DFT results

formula  case  functional  shortest F_ads–Zn_surf bond distance [Å]  shortest B_ads–O_surf bond distance [Å]  largest change in d(B–F) from the free to the adsorbed molecule [Å]
BF3 + bare wurtzite ZnO(10-10) system  molecularly adsorbed at 0.75 per nm²  r²SCAN+rVV10  2.06  1.49  0.161